Computed values

Crystal & Symmetry & Theory & Remark & Result \\
\hline
Bi₂B₃Br₃(111) surface & P1 & r2SCAN+rVV10 & may be polar & surface energy 0.31 J/m2 \\
LiBa2ScSi2 & P-4m2 & r²SCAN & - & bulk modulus 36 GPa \\
Ti₂Cr₂AlC₃ MAX phase & - & r²SCAN & - & energy of formation -0.57 eV/atom \\
Ga₂BAs₃ & Cmc2₁ & r²SCAN & - & net moment 0.00 μB/atom \\